crystal & space group & case & theory & remark & surface energy [J m-2] \\
\hline
Sc2Se3 & P21/m & (010) surface, 13.3 Å film & PBEsol & - & 0.76 \\
MgZrAg & P4/nmm & (110) surface, 11.6 Å film & HSE06 & doubtful: it includes the strain energy of another functional's geometry & 1.42 \\
Pd3Pt4Sb (100) & I4/mmm & 4.0-Å-thick slab & HSE12s & doubtful: it includes the strain energy of another functional's geometry & 1.55 \\
C4Si3W (010) & Cm & 6.2-Å-thick slab & r2SCAN & - & 2.15 \\
Zr2ZnIn & Pmmm & (110) surface, 9.9 Å film & PET-OMAD-S (machine-learned potential) & - & 1.49 \\
RuRh2NiAl4 & P4mm & (110) surface, 4.2 Å film & SevenNet-0 (machine-learned potential) & - & 1.80 \\
ZrNi2In5 & I4/mmm & (100) surface, 10.8 Å film & LDA & doubtful: it includes the strain energy of another functional's geometry & 1.39 \\
ordered Ba0.8Ca0.2Te (11-20) & R-3m & 4.8-Å-thick slab & r2SCAN & - & 0.47 \\